Task: estimate the HSE06 result for a free-standing 2D crystal of BiSbTe2Se.
Answer: theoretical band-gap energy 1.1 eV

Q: What does PBE give for Sn_Al in CsCl-type NiAl (1 out of 16) (remark: doubtful: it includes the strain energy of another functional's geometry)?
A: The substitutional energy is 1.6 eV.

Task: estimate the PBEsol result for the (100) facet of Fe2AlB2 MAB phase (film thickness 5.8 Å).
Answer: WF 4.8 eV

Q: What does r2SCAN+rVV10 give for Ta3Nb (space group Fm-3m)?
A: The N(E) within ~0.4 eV of EF is 1.254 states/eV per atom.

Task: estimate the PBE result for HfS2 (space group I-42d).
Answer: average volume per atom 33 Å³ per atom

Q: What does r2SCAN give for HfZrAl6 (space group Cmcm)?
A: The average distance from Hf to its 12 nearest neighbors is 2.890 angstrom.

Task: estimate the PET-OMat-S (machine-learned potential) result for Pb3S2Se (space group P-3m1).
Answer: formation energy per atom -0.6 eV atom⁻¹

Q: What does PBE+D3(BJ) give for Va_In (q = 0) (site 1 of 3) in In3GaTe4 (space group P3m1) (supercell of 32 atoms)?
A: The average outward displacement of the defect's nearest neighbors is -0.665 angstrom and the largest host-atom relaxation distance is 1.524 angstrom.